Simulation summary

WNbS4 (space group P-6m2), Cl atom occupying a S lattice site (next to 3 W), 1 in 16
functional: PBE+D3(BJ)
average DOS within approximately ±0.4 eV of the Fermi level: 0.379 states/eV per atom

Mo2CrN3 (space group P-6m2)
functional: GGA-PBEsol
average DOS within approximately ±0.4 eV of the Fermi level: 0.649 states/eV per atom

TiCuAl4 (space group Cmmm), neutral Ti-on-Al antisite (site 5 of 5), 24-atom cell
functional: GGA-PBE
average DOS within approximately ±0.4 eV of the Fermi level: 0.521 states/eV per atom

Hf2SiAs3 (space group P-4m2), Ge atom occupying an As lattice site (8-fold site), 1 in 12
functional: r²SCAN
average DOS within approximately ±0.4 eV of the Fermi level: 0.276 states/eV per atom

AuPdPt2 (space group Pmm2)
functional: PW91
remark: doubtful: the average over energy may be far from the value at the Fermi level itself, and can even change the other way
average DOS within approximately ±0.4 eV of the Fermi level: 1.201 states/eV per atom

RhLiF6 (space group R-3)
functional: GGA-PBE
remark: doubtful
average DOS within approximately ±0.4 eV of the Fermi level: 0.501 states/eV per atom
spin polarization near EF: -83.31 %

Si2CGe (space group P3m1), neutral Si vacancy (site 5 of 6), 36-atom cell
functional: GFN1-xTB (tight binding)
average DOS within approximately ±0.4 eV of the Fermi level: 0.167 states/eV per atom

Hf2CSn MAX phase (space group P63/mmc), S substituting for C, 1 in 8
functional: r²SCAN
remark: doubtful
average DOS within approximately ±0.4 eV of the Fermi level: 0.305 states/eV per atom

Cu3In2GaS3Se3 (space group P31m)
functional: GGA-PBE
average DOS within approximately ±0.4 eV of the Fermi level: 0.238 states/eV per atom

ScAgBr4 (space group R-3m)
functional: LDA
remark: doubtful
average DOS within approximately ±0.4 eV of the Fermi level: 0.892 states/eV per atom

tetragonal Ni2BaP4
functional: GGA-PBE
average DOS within approximately ±0.4 eV of the Fermi level: 0.370 states/eV per atom

Nb2CAl (space group R-3m), P atom occupying a C lattice site, 1 in 7
functional: GGA-PBE
average DOS within approximately ±0.4 eV of the Fermi level: 0.592 states/eV per atom